Simulation summary

Q: What does r²SCAN+rVV10 give for the (101̄) facet of ordered GeTe₀.₇₅S₀.₂₅ [P2/c] (Ge₄Te₃S termination above Ge₄Te₃S, from the bulk band edges)?
A: The valence band maximum below the vacuum level is 4.2 eV.

Q: What does r²SCAN give for the (001) facet of Ba₂CaPd₃O₆ [Fmmm] (a half-occupied layer of Ba termination above 2 O, from the bulk band edges)?
A: The valence band maximum below the vacuum level is 2.3 eV.

Task: estimate the r²SCAN+rVV10 result for the (011̄2) facet of Rb₄CaBr₆ [R3̄c] (a half-occupied layer of Rb termination above Br, from the bulk band edges).
Answer: valence band maximum below the vacuum level 5.2 eV

Task: estimate the r²SCAN+U result for the (110) surface of V2WO6 [P42/mnm] (ending in 3 O over V4W2O6, from the bulk band edges).
Answer: valence band maximum below the vacuum level 6.1 eV

Task: estimate the HSE result for the (101) surface of BaGe2P2 [P42mc] (ending in 2 Ge over Ge and BaP2, from the bulk band edges).
Answer: valence band maximum below the vacuum level 4.6 eV

Task: estimate the HSE result for the (011) surface of SrZr(PO4)2 [P-1] (ending in O (out of 3 O) over 2 O (out of 3 O) and O, from the bulk band edges).
Answer: valence band maximum below the vacuum level 9.1 eV

Task: estimate the HSE result for the (110) facet of SrVN₂ [P2₁/c] (a half-occupied layer of V₂N₄ termination above SrV, from the bulk band edges).
Answer: valence band maximum below the vacuum level 3.5 eV

Q: What does r²SCAN give for the (10-14) surface of LiTaF6 [R-3] (ending in half a plane of F over half a plane of F and LiTaF2, from the bulk band edges)?
A: The valence band maximum below the vacuum level is 10.9 eV.